DFT results

| formula | symmetry | system | theory | remark | substitution energy E_sub [eV] |
|---|---|---|---|---|---|
| Al3Y2Si2 | C2/m | Ta substituting for Y, substitution level 1/8 | r2SCAN+SOC | doubtful: it includes the strain energy of another functional's geometry | 2.08 |
| CrNb5CN5 | Pm | Ti substituting for Nb (site 2 of 5), substitution level 1/10 | SevenNet-0 (machine-learned potential) | not the ground state | -1.18 |
| ZnSc4S2 | P2_1/m | Cl substituting for S, substitution level 1/8 | PET-MAD-S 1.6 (machine-learned potential) | - | 1.47 |
| Sn2Pb5S5Se2 | Cm | Bi substituting for Pb (site 1 of 5), substitution level 1/15 | MS2 | doubtful: it includes the strain energy of another functional's geometry | 1.00 |
| MgIn2SnAs4 | I-42m | Zn substituting for Mg, 1 in 4 | DFT-LDA | doubtful: it includes the strain energy of another functional's geometry | 0.62 |
| stannite CdCu2SiTe4 | - | Ru substituting for Cd, substitution level 1/4 | r2SCAN+rVV10 | doubtful: it includes the strain energy of another functional's geometry | 2.41 |
| SnGeSi10 | P3m1 | Al substituting for Si (site 9 of 10), substitution level 1/40 | DFT-LDA | doubtful: it includes the strain energy of another functional's geometry | 0.32 |
| B2 CoGa | Pm-3m | Be substituting for Ga, 1 in 16 | PET-MAD-S 1.6 (machine-learned potential) | - | 0.00 |
| purple plague (gold dialuminide) | Fm-3m | Zr substituting for Al, substitution level 1/32 | r2SCAN+SOC | doubtful | 0.45 |
| AgSrBaSb | F-43m | Pb substituting for Sb, substitution level 1/8 | r²SCAN | doubtful | 1.16 |
| lead zirconium oxide (PbZrO3) | Pbam | S substituting for O (site 5 of 5), substitution level 1/24 | mBEEF | doubtful: it includes the strain energy of another functional's geometry | 2.93 |
| ScHCl | R-3m | Lu substituting for Sc, 1 in 8 | rVV10 | - | 0.14 |
| Cd3SeTe2 | Cc | I substituting for Se, substitution level 1/6 | PET-OMat-S (machine-learned potential) | - | 0.35 |
| BaIn2Sb | P4mm | Sn substituting for In, 1 in 16 | r²SCAN | - | 0.40 |
| PtBaP2 | P2/m | Ni substituting for Pt, substitution level 1/8 | r²SCAN | - | 1.00 |
| CdMgSTe | I2_12_12_1 | P substituting for S, substitution level 1/8 | mBEEF | doubtful: it includes the strain energy of another functional's geometry | 2.84 |
| InNbO4 | P2/c | Ir substituting for Nb, 1 in 4 | r2SCAN+D3(BJ)-ATM | - | 8.34 |
| Ca5ZnO6 | C2/m | Hg substituting for Zn, 1 in 4 | SOGGA | doubtful: it includes the strain energy of another functional's geometry | 1.60 |
| Sr3Au2Rh2Ge4 | C2/m | Ir substituting for Rh, 1 in 6 | PET-OMat-S (machine-learned potential) | - | 0.29 |
| TaPd2 | Immm | Bi substituting for Ta, 1 in 9 | GGA-PBEsol | - | 1.80 |
| Rb2MgMnF6 | P4/mmm | Ca substituting for Mg, 1 in 4 | r²SCAN | not the ground state | -0.88 |
| Nb2Ta6CN3 | P2/m | Mo substituting for Nb, substitution level 1/4 | r2SCAN+SOC | doubtful: it includes the strain energy of another functional's geometry | 1.06 |
| Ag2CdSnS2Se2 | Fmm2 | As substituting for S, 1 in 8 | r²SCAN | - | 1.52 |
| ZnHg2S2Se | Cm | Sb substituting for S (site 4 of 4), substitution level 1/12 | GGA-PBEsol | - | 2.01 |
| 1T-tantalum disulphide | - | In substituting for Ta, substitution level 1/9 | HSE | doubtful: it includes the strain energy of another functional's geometry | 2.61 |
| A15 PdV3 | - | Au substituting for Pd, substitution level 1/8 | HSE | doubtful: it includes the strain energy of another functional's geometry | 0.59 |
| D0c AlPt3 | - | Cr substituting for Al, substitution level 1/8 | GGA-PBEsol | - | 2.32 |
| Mg2GeO4 | Fd-3m | Pb substituting for Mg, 1 in 16 | r²SCAN | - | 6.66 |
| Cd8S5Te3 | Cm | P substituting for S (site 5 of 5), substitution level 1/10 | PET-OMat-S (machine-learned potential) | - | 1.56 |
| TiMnCoPt | F-43m | Hf substituting for Ti, 1 in 8 | GGA-PBEsol | - | -0.02 |
| TiTaNbRh | F-43m | Mo substituting for Ta, 1 in 8 | r²SCAN | - | 0.27 |
| C3A (Ca3Al2O6) | I4/mmm | Se substituting for O (next to 1 Al), substitution level 1/30 | HSE | doubtful: it includes the strain energy of another functional's geometry | 4.24 |